First-principles data

Within r2SCAN, a dangling bond of O3≡Si• type near the SiO2/Si0.75Ge0.25(110) interface (Si0.75Ge0.25 strained to Si) (4.3 Å into the amorphous SiO2 from interface 2, total charge 0, reaction: Si-H + H2O → Si-OH + H2) (remark: one path at one site in one model; may include a change elsewhere in the stack; not checked against measurements) is found to have a forward barrier of 0.88 eV, a reverse barrier of 2.12 eV and a reaction energy (final less initial state) of -1.25 eV.
Within LC-ωPBE, a gallium dangling bond back-bonded to three nitrogen atoms near the interface of Si3N4 on polar GaN faces (0.6 Å into the GaN from interface 1, the Ga face, (0001), of GaN against Si3N4, total charge 0, reaction: Ga• + HF → Ga-F + H) (remark: one path at one site in one model; the released atom ends up bonded, not free; an end point may not be fully relaxed; the start is hardly a minimum; the climb out of an intermediate well exceeds this barrier; more than one step, with one saddle converged; not checked against measurements) is found to have a forward barrier of 0.06 eV.